La3ScO (space group Pm-3m, #221) by PET-OMAD-S (machine-learned potential) → cell volume per atom 26 Å³ per atom
FrTl2TaO4 (space group I-42m, #121) by hybrid DFT (HSE06) (remark: without LO-TO splitting) → highest phonon wavenumber at q = 0 (without LO–TO splitting) 836 cm-1